Calculated properties

- tetragonal barium dioxide: r2SCANh, of the electrons alone, at long wavelengths n_max − n_min 0.073, refractive index n 1.804; vs experiment: refractive index 1.775 (at 589 nm, middle principal value)
- tetragonal As2BeGe (space group #122), temperature: 300, grain: 20, mass of: Be, mass: 65.4: Boltzmann equation in the hybrid HSE06, with Be's mass set to 65.4 relative coherence contribution to the lattice thermal conductivity at 300 K (BTE, HSE06, mass of one element modified) 0.93 %, Γ_4ph/Γ_total of heat-carrying modes (300 K, BTE, HSE06, modified mass for one element) 6.4 %, Λ_50% of κ_L accumulation (300 K, BTE, HSE06, one element's mass changed) 141.2 nm, κ_L along a at 300 K (HSE06 BTE, one element's mass changed) 41.06 W m⁻¹ K⁻¹, HSE06 phonon thermal conductivity in the b direction at 300 K from Boltzmann transport theory with one element's mass artificially altered 41.06 W m⁻¹ K⁻¹, c-axis lattice thermal conductivity κ_l at T = 300 K from Boltzmann transport with the HSE06 hybrid functional and a modified mass for one element 40.09 W m⁻¹ K⁻¹